Computed values

At the r2SCAN+U level, gamma-manganese oxyhydroxide in No. 14 shows a bulk modulus divided by modulus of rigidity of 1.54, a longitudinal speed of sound of 6.88 km/s, a S-wave velocity V_S of 4.06 km/s, a v_m of 4.50 km/s, a θ_D of 655 K and a κ_L,min of 2.0 W m-1 K-1. According to r2SCAN shifted to the HSE06 gap, Li2Cd2TeO6 in C2/m has a refractive index n (λ → ∞) of 1.84, a clamped-ion dielectric permittivity ε(∞) of 3.37, an optical constant n at 589 nm of 1.87, a double refraction at long wavelengths of 0.083, a Δn(589 nm) of 0.089 and an Abbe's number of 35. At the r2SCAN level, AlBa2InO5 in No. 194 shows a n(Al 3p) per atom summed over filled states of 0.8, an aluminum 3p band centre (filled states only, valence band top at zero) of -3.21 eV, a n(O 2p) per atom summed over filled states of 5.2 and an oxygen 2p band centre (filled states only, valence band top at zero) of -1.91 eV. According to r2SCAN, MoV in No. 74 has a mean V Bader volume of 11.2 Å³ and a mean Mo Bader volume of 17.5 Å³. At the r2SCAN+rVV10 level, Ga2SrTe4 in No. 66 shows an electron mass parallel to the a-axis of 0.23 m0, an effective mass of electrons along the crystallographic c axis of 0.25 m0 and an effective electron mass in the b direction of 0.25 m0. According to r2SCAN, AgNi3O in No. 221 has a volume per atom of 11.3 Å3/atom. At the r2SCAN + SOC level, In2GaF5 in P4/mmm shows a valence-band spin-splitting energy of 0.00 meV, a k-linear spin-splitting coefficient of the valence band of 0.00 eV Å, a conduction band spin-splitting energy of 0.00 meV and a conduction-band spin-splitting coefficient α of 0.00 eV Å. According to r2SCAN+U, Cs3Ag2CuF9 in C2/m has a largest sphere-integrated spin magnetic moment of 0.80 μ_B.